Calculated properties

Li2ZrN2 in P-3m1, no. 164 was studied in HSE, where its calculated minimum vertical gap between the valence and conduction bands equals 3.52 eV.